Computed values

1. amorphous SiO2 with 4.1×10¹⁴ OH/cm², reaction [C2H3O2]* + Ru(chd)(CO)3 → [C2H3O2]Ru(chd)(CO)2* + CO (Ru(chd)(CO)3 = tricarbonyl(1,3-cyclohexadiene)ruthenium) at a full inhibitor layer of acetic acid (bound by AcOH + OH* → C2H3O2* + H2O; 3.4 per nm²), 1.45 nm² periodic slab, gas held at 10 Pa: transition-state theory on ωB97M-V//r²SCAN+rVV10 (remark: not checked against measurements; from a constrained structure, not a true saddle; one patch of a glass that a learned potential made; the slab has a lower form; with estimated vibrations) log10 of the net rate per site in s⁻¹ at 150 °C, ignoring competing reactions -11.8, log10 of the net rate per site in s⁻¹ at 250 °C, ignoring competing reactions -9.6, log10 of the net rate per site in s⁻¹ at 350 °C, ignoring competing reactions -8.1